SevenNet-0 (machine-learned potential) predicts that CoFeF4 (Cmmm) has a B0 of 96 GPa.

r²SCAN gives In5P4As (R3m) (under +4.5% shear between [0001] and [1-100]) an average nearest-neighbour interatomic distance of 2.563 Å, a distance from arsenic to the closest atom in its first coordination shell of 2.599 Å and a maximum first-shell bond length around arsenic of 2.639 Å.

PET-OMat-S (machine-learned potential) gives magnesium plumbide (Fm-3m) (ε_biax = +1.5% in the (001) plane) (remark: without LO-TO splitting) a top zone-centre optical mode of 197 cm-1.

MACE-MPA-0 (machine-learned potential) predicts that SnSiO4 (P2_1) (remark: without LO-TO splitting) has a top zone-centre optical mode of 1035 cm-1.

optB86b-vdW gives SrCaTi2O6 (P4/mmm) (lattice fixed to that of BaCaTi2O6) an electron effective mass of 0.58 mₑ.

GGA-PBEsol predicts that Ga4Al2N3P3 (Cm) has a DOS within ~0.4 eV of EF of 0.029 states/eV per atom.

GGA-PBEsol gives cubic lithium bismuthide a mean atomic volume of 18.3 Å^3/atom.

PW91 predicts that ZrCrSb2 (P-3m1) (remark: not the ground state) has a mean atomic volume of 23.3 Å^3/atom.

GGA-PBEsol predicts that La2PbHfO6 (R-3) has a crystal density of 7.935 g/cm³, an average nearest-neighbour interatomic distance of 2.175 Å, an a of 6.140 Å, a length of lattice vector c of 14.60 Å and a Hf-site bond length averaged over the 6 nearest neighbours of 2.079 Å.

GGA-PBE gives In2GaAl3N6 (P3m1) a heat of formation of -0.62 eV/atom.

r²SCAN gives HgZnS2 (Cm) an electron effective mass of 0.11 mₑ.

PET-MAD-S 1.6+D3(BJ) (machine-learned potential) gives W4Se5Te3 (P3m1) (ε_biax = +0.75% in the (0001) plane) an E_strain of 1.375 meV per atom and a mean in-plane stress (negative in compression) of 1.295 GPa.

GLLB-SC gives cubic perovskite potassium tantalate a calculated E_gap of 4.44 eV. Experimentally, it has a band gap of 3.6 eV (perovskite).

PBE+D3(BJ) predicts that AlB3N4 (Imm2) has an a of 2.641 Å, a length of lattice vector c of 4.715 Å, a crystal density of 2.452 g/cm³ and an average nearest-neighbour interatomic distance of 1.500 Å.

GGA-PBEsol predicts that AuSn3 (Pm-3m) has a B0 of 70 GPa.

GGA-PBEsol predicts that Ti3Si3N8 (Pm) has a mean atomic volume of 11.8 Å^3/atom.

LDA gives Mn2SeTe (P-6m2) (ε_biax = +1% in the (11-20) plane) a highest spin magnetic moment among all atomic sites of 4.179 μ_B, an E_strain of 1.363 meV per atom and a mean in-plane stress (negative in compression) of 1.177 GPa.

HSE gives a sheet of copper(I) bromide a calculated E_gap of 3.17 eV.

HSE06@PBE gives wurtzite ZnS (P63mc) (+2% biaxial strain in the (0001) plane) a calculated E_gap of 3.06 eV. In the lab, unstrained ZnS (2H, P63mc) shows a band gap of 3.91 eV (2 K, gap at Gamma).

GGA-PBEsol gives NbWAl6 (P4/mmm) a softest optical mode frequency at q = 0 (negative if unstable) of 121.4 cm-1.

GGA-PBE gives LuYO3 (P3m1) (remark: without LO-TO splitting) a top zone-centre optical mode of 503 cm-1.

GGA-PBE predicts that Sr2TiNbO6 (I4/m) has a DOS within ~0.2 eV of EF of 0.226 states/eV per atom.

GGA-PBE gives awaruite (Ni3Fe) (ε_biax = -1% in the (001) plane) a crystal density of 8.739 g/cm³, an average nearest-neighbour interatomic distance of 2.481 Å, a distance from nickel to the closest atom in its first coordination shell of 2.481 Å, a maximum first-shell bond length around nickel of 2.506 Å and a perpendicular strain ε⊥ along the (001) normal of 1.065 %.

r²SCAN+D3(BJ) gives SnSSe (P3m1) (P3m1 configuration, 10% heteroatomic pairs) (remark: doubtful: it includes the strain energy of another functional's geometry) a heat of formation of -0.51 eV/atom.